DFT results

TiTaCN in R3m, (11-20) surface, 9.2 Å film / PBE (remark: doubtful: it includes the strain energy of another functional's geometry) / surface energy 2.96 J/m²
rhombohedral As1 Ga1 In1 Sb1 (11-20) in R3m, 4.3-Å-thick slab / PET-OMAD-S (machine-learned potential) / surface energy 0.36 J/m²